Calculated properties

SnSe, sheet
functional: HSE06@PBE
theoretical band gap: 1.37 eV

orthorhombic KLaCrO<sub>4</sub> (Cmmm, no. 65), FM state
functional: PBE
lattice constant a: 5.469 Å
lattice constant b: 12.58 Å
lattice constant c: 5.472 Å
density: 5.189 g/cm³
mean distance to the nearest neighbour: 2.099 Å